Computed values

a-InGaZnO₄ (cooling rate 270 K/ps), O atom (of a hydroxyl; neighbours Ga at 1.92 Å (which has 4 O), Ga at 2.12 Å (5 O), Zn at 2.28 Å (5 O); H at 1.014 Å; 1.01 Å from the defect) at interstitial H (charge -1; as a hydroxyl; nearest metals Ga at 2.5 Å, Ga at 2.6 Å, Zn at 2.6 Å, In at 2.7 Å and Ga at 2.8 Å) / r²SCAN (remark: not checked against measurements; a learned potential made the glass; it may ionize in a larger cell; metals trap two of the electrons, and in HSE06 such forms are almost never as stable as charge +1; includes a lasting rearrangement of the glass; without the cell's charged background, about 0.2 eV higher per unit of positive charge; with the core hole its sign may differ) / initial-state O 1s binding-energy shift (relative to its element's mean in the defect-free film): 1.55 eV / initial-state O 1s binding-energy shift (relative to the same atom without the defect): 1.33 eV